{"formula": "tetragonal O₃PbTi", "sg": "P4mm, No. 99", "case": "N on the O site, 2c Wyckoff site, 2-fold coordinated by titanium at 1.97 Å on average, optimal growth conditions for incorporation, nitrogen and oxygen chemical potentials of -1.03 and -2.69 eV relative to the pure elements", "xc": "r²SCAN with HSE06 band edges", "remark": "not checked against measurements", "formation energy in the +4 charge state with the Fermi level at the valence band maximum [eV]": 1.66}
{"formula": "orthorhombic Bi₂O₉SrTa₂", "sg": "Cmc2₁, No. 36", "case": "Co interstitial, atoms exchanged with reservoirs of the pure elements", "xc": "hybrid DFT (HSE06)", "remark": "a lower state may be missing; an unsure finite-size correction; a hybrid suits this metal reservoir poorly; not checked against measurements", "formation energy in the +5 charge state with the Fermi level at the valence band maximum [eV]": -7.29}
{"formula": "monoclinic Al₇BN₈", "sg": "Cm, No. 8", "case": "Pd interstitial, chemically ordered alloy, growth conditions giving the lowest formation energy, Δμ(Pd) = -0.13 eV with respect to elemental Pd", "xc": "r²SCAN with HSE06 band edges", "remark": "a lower state may be missing; the host itself is unstable; the chemical potentials are unsure; not checked against measurements", "formation energy in the +2 charge state with the Fermi level at the valence band maximum [eV]": 0.81, "formation energy in the +1 charge state with the Fermi level at the valence band maximum [eV]": 1.72, "formation energy in the 0 charge state with the Fermi level at the valence band maximum [eV]": 3.40, "midgap formation energy [eV]": 3.40}
{"formula": "Al₂MgO₄ spinel", "case": "vanadium on the Mg site, atoms exchanged with reservoirs of the pure elements", "xc": "hybrid DFT (HSE06)", "remark": "a hybrid suits this metal reservoir poorly; not checked against measurements", "formation energy in the -1 charge state with the Fermi level at the valence band maximum [eV]": 9.33}
{"formula": "orthorhombic AsGeSe", "sg": "Pnna, No. 52", "case": "I on the Se site, atoms exchanged with reservoirs of the pure elements", "xc": "hybrid DFT (HSE06)", "remark": "not checked against measurements", "formation energy in the +1 charge state with the Fermi level at the valence band maximum [eV]": -0.07}
{"formula": "cubic ordered Mg₀.₁₂₅Zn₀.₈₇₅Se", "sg": "F4̄3m, No. 216", "case": "C interstitial, chemically ordered alloy, growth conditions giving the lowest formation energy, Δμ(C) = 0 eV with respect to elemental C", "xc": "r²SCAN with HSE06 band edges", "remark": "a lower state may be missing; an unsure finite-size correction; not checked against measurements", "formation energy in the +4 charge state with the Fermi level at the valence band maximum [eV]": 4.16}
{"formula": "stibnite S₃Sb₂", "sg": "Pnma, No. 62", "case": "As on the Sb site, 4c Wyckoff site, 5-fold coordinated by sulfur at 2.70 Å on average, optimal growth conditions for incorporation, arsenic and antimony chemical potentials of -0.43 and -0.8 eV relative to the pure elements", "xc": "r²SCAN+rVV10 with HSE06 band edges", "remark": "not checked against measurements", "formation energy in the +2 charge state with the Fermi level at the valence band maximum [eV]": -0.31, "formation energy in the 0 charge state with the Fermi level at the valence band maximum [eV]": 0.12, "formation energy in the -2 charge state with the Fermi level at the valence band maximum [eV]": 3.39, "midgap formation energy [eV]": 0.12}
{"formula": "monoclinic BiSbTe₃", "sg": "P2/m, No. 10", "case": "Ni interstitial, chemically ordered alloy, growth conditions giving the lowest formation energy, Δμ(Ni) = -0.5 eV with respect to elemental Ni", "xc": "r²SCAN+rVV10 with HSE06 band edges", "remark": "an unsure finite-size correction; a lower state may be missing; not checked against measurements", "formation energy in the +2 charge state with the Fermi level at the valence band maximum [eV]": 1.03, "formation energy in the +1 charge state with the Fermi level at the valence band maximum [eV]": 1.40, "formation energy in the 0 charge state with the Fermi level at the valence band maximum [eV]": 1.26, "midgap formation energy [eV]": 1.26}